At the PBE level, InAl3Sb4 [Amm2] shows a volume of 32 Å³ per atom. At the PBE+D3(BJ) level, Sb2S3 (antimony sulfide) [C2/m] ([100] axis strained uniaxially by -1.5%) shows a theoretical band-gap energy of 0.8 eV. In experiments on unstrained Sb2S3 (Pnma), the band gap is 1.7 eV (0 K). At the r²SCAN+rVV10 level, BiSb2Se3 [P3m1] (remark: doubtful: it includes the strain energy of another functional's geometry) shows an E_f of -0.3 eV per atom. At the PBE level, BiO2 (bismuth tetroxide) [Fm-3m] shows a total DOS at the Fermi energy of 0.774 states/eV per atom and a Fermi-surface average of v_F of 2.590 10⁵ m/s. According to PBEsol, Hg2Zn5S6Te [R3m] (-2% biaxial strain in the (0001) plane) has a lattice parameter a of 3.868 Å, a lattice constant c of 69.66 Å, a crystallographic density D_x of 5.783 g/cm3, a mean nearest-neighbour distance of 2.364 Å, a minimum first-shell distance around Zn of 2.275 Å and a largest Zn–ligand distance in the first coordination shell of 2.617 Å. According to PBE, a sheet of NbMoSe4 (+0.75% biaxial strain in its plane) has a work function Φ of 5.5 eV. At the HSEsol level, Mn2SeTe [R3m] (ferromagnetic) shows a largest atomic spin magnetic moment of 4.446 Bohr magnetons. At the PBEsol level, cubic niobium mononitride (with the lattice vectors of HfN) shows a DOS near E_F (about ±0.2 eV) of 0.537 states/eV per atom. At the LAK level, FeNi2 [I4/mmm] shows a DOS near E_F (about ±0.2 eV) of 0.570 states/eV per atom, a Fermi-surface average of v_F of 5.147 10⁵ m/s, a spin polarization ratio near the Fermi energy of -58.39 % and a largest atomic spin magnetic moment of 2.955 Bohr magnetons. At the PBE+D3(BJ) level, WMoSe3Te [P3m1] ((0001) plane strained biaxially by +2%) (remark: doubtful: the gap is so narrow that the bands may be crossed or inverted) shows a theoretical band-gap energy of 0.0 eV. At the PBEsol level, W2MoO9 [Cmmm] ((001) plane strained biaxially by +2%) shows a theoretical band-gap energy of 0.2 eV. According to PBE, IrAg [Cmmm] has a volume of 16 Å³ per atom. According to PET-OMat-S (machine-learned potential), HfTaNbVO8 [Cmm2] has a volume of 12 Å³ per atom. According to PBE, Hf2GeSiO8 [Cmm2] has an electron effective mass m* of 0.62 mₑ. According to PBE+U, Na4Mn3FeO8 [P2/m] has a lattice parameter a of 5.623 Å, a cell length b of 5.887 Å, a lattice constant c of 5.826 Å and a ∠(a, c) of the conventional cell of 111.9 deg. According to PBE, delta′-LiAl3 [Pm-3m] (+2.25% shear, axes [001] and [110]) has a lowest zone-center optical phonon frequency (negative if imaginary) of 204.9 cm-1. According to PBEsol, HfTiN2 [P4/mmm] (+2% biaxial (001) strain at constant perpendicular cell length) has a mean nearest-neighbour distance of 2.181 Å, a minimum first-shell distance around Hf of 2.181 Å and a largest Hf–ligand distance in the first coordination shell of 2.233 Å. According to optB88-vdW, BaSnO2 [P4mm] has a bulk modulus B_0 of 53 GPa. According to LDA, alpha-quartz silicon dioxide [P3221] has a theoretical band-gap energy of 7.1 eV. As measured, it has a band gap of 9.0 eV (quartz, approximate). At the r2SCAN level, Pb3GeSn2 [P3m1] shows a lattice parameter a of 4.654 Å, a lattice constant c of 11.62 Å, a crystallographic density D_x of 7.095 g/cm3, a mean nearest-neighbour distance of 2.812 Å, a minimum first-shell distance around Sn of 2.666 Å and a largest Sn–ligand distance in the first coordination shell of 2.916 Å. At the r2SCAN level, NbW3TiN5 [P3m1] shows a DOS near E_F (about ±0.2 eV) of 0.428 states/eV per atom. At the PBE level, Sr2TiNbO6 [P4/mmm] ((110) plane strained biaxially by -2.4%) shows a DOS near E_F (about ±0.2 eV) of 0.187 states/eV per atom. At the PBE+U level, Ti2GeO6 [C222] shows a theoretical band-gap energy of 3.7 eV. At the r2SCAN level, AuNi3Sn4 [C2/m] shows a DOS near E_F (about ±0.2 eV) of 0.479 states/eV per atom. According to r2SCAN, Hg2Zn2SSe3 [Pm] has a volume of 25 Å³ per atom. At the Stillinger-Weber (force field) level, CdHgTe2 [P-4m2] ((100) plane strained biaxially by -1%) shows an E_strained − E_unstrained of 1.502 meV atom⁻¹ and a direction-averaged in-plane stress σ_ip (positive for tension) of -0.715 GPa. At the Stillinger-Weber (force field) level, Cd4TeSSe2 [P3m1] (+1.5% biaxial strain in the (0001) plane) shows a volume of 29 Å³ per atom. According to PBE, BaSrTi2O6 (BST50) [P4/mmm] has an E_f of -3.3 eV per atom. At the PBEsol level, D022 vanadium trialuminide [I4/mmm] (remark: without LO-TO splitting) shows a highest phonon wavenumber at q = 0 (without LO–TO splitting) of 392 cm-1. According to optB88-vdW, Li2GeMoO6 [R-3] (+4.5% shear, axes [11-20] and [1-100]) has an E_strained − E_unstrained of 6.891 meV atom⁻¹ and a shear component of the stress tensor of 4.936 GPa. According to PBEsol, Mn2OSe [P-4m2] (+2% biaxial (001) strain at constant perpendicular cell length) has a mean nearest-neighbour distance of 2.113 Å, a minimum first-shell distance around Se of 2.503 Å and a largest Se–ligand distance in the first coordination shell of 2.503 Å. At the PBE level, CdHgZn2S4 [P3m1] (at 8 GPa) shows a lattice parameter a of 3.846 Å, a lattice constant c of 13.02 Å, a crystallographic density D_x of 5.694 g/cm3, a mean nearest-neighbour distance of 2.348 Å, a minimum first-shell distance around Zn of 2.271 Å and a largest Zn–ligand distance in the first coordination shell of 2.327 Å.